Simulation summary

* film of crystalline Os on a-HfO2, with 4.5 O/nm² at the interface: r2SCAN (remark: a learned potential made the glass; this method failed its lab check) WF_eff 4.989 eV
* Sc3Pd on amorphous ZrO2: r2SCAN (remark: a learned potential made the glass; this method failed a lab check: effective work function on HfO₂) WF_eff 3.582 eV
* crystalline Cu3Ta on amorphous HfSiO4: r2SCAN (remark: a learned potential made the glass; this method failed its lab check) WF_eff 4.128 eV
* film of crystalline Ta3Pt on a-ZrO2, with 2 O/nm² at the interface: r2SCAN (remark: a learned potential made the glass; this method failed its lab check) WF_eff 3.768 eV
* film of crystalline Mo3Zn on a-ZrO2, with 4.5 O/nm² at the interface: r2SCAN (remark: a learned potential made the glass; this method failed its lab check) WF_eff 4.299 eV
* film of Ru3Be on a-HfO2: r2SCAN (remark: a learned potential made the glass; this method failed a lab check: effective work function on HfO₂) WF_eff 4.237 eV
* crystalline CdMo on amorphous ZrO2 with 7 O/nm² between them: r2SCAN (remark: a learned potential made the glass; this method failed its lab check) WF_eff 4.424 eV
* film of crystalline Sr on a-HfSiO4: r2SCAN (remark: a learned potential made the glass; this method failed its lab check) WF_eff 3.361 eV